First-principles data

r2SCAN gives CaO (P42/mnm) a volumetric mass density of 2.542 g/cm^3, a mean nearest-neighbor separation of 2.241 Å, an a of 6.201 Å, a unit-cell parameter c of 3.811 Å and an average distance from the Ca site to its 4 nearest neighbors of 2.254 Å. Measurements on CaO (Fm-3m) find a density of 3.25 g/cm³ (298 K).
r2SCAN predicts that YPdMgGe2 (yttrium palladium magnesium germanide) (I-4m2) has a volumetric mass density of 6.435 g/cm^3, a mean nearest-neighbor separation of 2.633 Å, an a of 4.092 Å, a unit-cell parameter c of 11.24 Å and an average distance from the Mg site to its 4 nearest neighbors of 2.599 Å.